Calculated properties

- strontium gold antimonide Sr2AuSb (space group Fm-3m), (110) surface plane, film 11.0 angstroms in thickness: PET-OMat-S (machine-learned potential) surface formation energy 0.5 J/m^2
- yttrium nickel gold boride YNi3AuB (space group P-31m), Ga-on-B substitution (GaB), sublattice concentration 1/6: HSE06 ΔE_sub 1.7 eV
- zirconium iron silicide Zr2Fe3Si (space group P63/mmc), (10-10) surface plane, film 8.5 angstroms in thickness: r²SCAN magnetic moment 0.9 μB per atom
- ZrIrIn5 (space group P4/mmm), neutral Zr interstitial, 28-atom cell: vdW-DF-C09 electronic density of states near the Fermi level (within about 0.4 eV) 0.469 states/eV per atom
- Rh-Ga compound Rh2Ga5 (space group P-1), neutral Ga-on-Rh antisite defect (GaRh), 28-atom supercell, Rh-rich conditions: mBEEF (remark: doubtful: it includes the strain energy of another functional's geometry) E_form 3.8 eV
- niobium tungsten silicide Nb4WSi3 (space group I4/mcm), (101) surface plane, film 6.7 angstroms in thickness: r²SCAN nearest-neighbor distance averaged over all atoms 2.581 Å, height difference between the highest and lowest nuclei in the film 5.577 Å, shortest interatomic contact 2.528 Å
- Mn3FeB2C2 (space group Pm): PBEsol compression modulus 329 GPa
- Pt3SnSeS7 (space group P1), N-on-S substitution (NS) (site 2 of 7), sublattice concentration 1/28: r²SCAN+D3(BJ)-ATM total spin moment per cell 1 Bohr magnetons, max. atomic spin moment m_s 0.720 Bohr magnetons